At the MACE-MPA-0 (machine-learned potential) level, Cu₃Ag₂Pt [P6̄m2] shows a K_0 of 124 GPa. At the MACE-MPA-0 (machine-learned potential) level, CaGe [Cmcm] (+3% biaxial strain in the (001) plane, other dimensions held) shows a lowest optical phonon frequency at Γ (imaginary shown as negative) of 71.88 cm-1. At the DFT-PBEsol level, CdAg₂GeSe₂Te₂ [C2] (+1% uniaxial strain along [010], other dimensions held) shows a lowest optical phonon frequency at Γ (imaginary shown as negative) of 28.80 cm-1. At the DFT-PBEsol level, CdInSbSe [R3m] shows a heat of formation of -0.3 eV per atom.